formula, system, method, remark, weight of the assigned motion in the band [%]
α-cristobalite SiO2(101) with 4.9 single silanols per nm², "band of the rock of CH3 bonded to Si (mixed with the antisymmetric Si-C stretch of CH3 bonded to Si; the 3rd highest in wavenumber of 3 such; one mode per cell) at the reacting site after the step O-H* + SiMe3(OEt) → O-SiMe2(OEt)* + CH4, 1.6 nm² cell", r2SCAN+rVV10, the product may have lower forms, 58